tetragonal intermetallic AuCu₅Ga₂ [I4/mmm, no. 139], Li atom occupying a Cu lattice site (Li_Cu) (next to 8 Cu and 4 Ga), 1 out of 20
functional: PBEsol
electronic density of states near the Fermi level (within about 0.4 eV): 0.299 states/eV per atom

rhombohedral elemental antimony [R3̄m, no. 166], substitutional Au (Au_Sb), Au doping level: 1.85%
functional: HSE06
electronic density of states near the Fermi level (within about 0.4 eV): 0.194 states/eV per atom

L12 TiPt₃ [Pm3̄m, no. 221]
functional: HSE12s
electronic density of states near the Fermi level (within about 0.4 eV): 0.338 states/eV per atom

tetragonal intermetallic Co₄Fe₃Ni [P4̄m2, no. 115]
functional: PBEsol
electronic density of states near the Fermi level (within about 0.4 eV): 1.093 states/eV per atom
spin polarization around the Fermi energy: -37.43 %
largest on-site spin moment: 2.570 Bohr magnetons

orthorhombic Sr₂Ti₂Bi₂OF₂ [Fmmm, no. 69], Se atom occupying a Bi lattice site (Se_Bi), 1 out of 8
functional: SOGGA
electronic density of states near the Fermi level (within about 0.4 eV): 0.366 states/eV per atom

tetragonal intermetallic V₈Rh [I4/mmm, no. 139], Fe atom occupying a vanadium lattice site (Fe_V) (next to 8 V), 1 out of 24
functional: r²SCAN+rVV10
electronic density of states near the Fermi level (within about 0.4 eV): 0.974 states/eV per atom

orthorhombic barium tantalum arsenide (Ba₂TaAs₃) [Cmcm, no. 63], neutral As on the Ta site (As_Ta), supercell of 24 atoms
functional: PBEsol
electronic density of states near the Fermi level (within about 0.4 eV): 0.281 states/eV per atom

A15 Cr₃Ir, Sn atom occupying an Ir lattice site (Sn_Ir), Sn doping level: 25%
functional: optB88-vdW
electronic density of states near the Fermi level (within about 0.4 eV): 1.218 states/eV per atom

NbW6Mo [Cmmm], Cr substituting for W (site 2 of 3), 1 in 24
functional: r²SCAN
electronic density of states near the Fermi level (within about 0.4 eV): 0.406 states/eV per atom

monoclinic In₂SbSe [C2/m, no. 12]
functional: PBEsol
electronic density of states near the Fermi level (within about 0.4 eV): 0.325 states/eV per atom
Voigt–Reuss–Hill shear modulus: 28.17 GPa
E_Hill: 72.98 GPa
Poisson's ratio (Voigt–Reuss–Hill average): 0.295
polycrystalline longitudinal sound velocity: 3.745 km/s
S-wave velocity of the polycrystalline material: 2.019 km/s

orthorhombic tantalum niobium tungsten carbide (Ta₆NbWC₈) [Immm, no. 71]
functional: PBEsol
electronic density of states near the Fermi level (within about 0.4 eV): 0.333 states/eV per atom

tetragonal Ca₂Cu₄GeAs₃ [P4̄m2, no. 115], neutral As on the Cu site (As_Cu) (site 1 of 3), supercell of 30 atoms
functional: HSE06
electronic density of states near the Fermi level (within about 0.4 eV): 0.163 states/eV per atom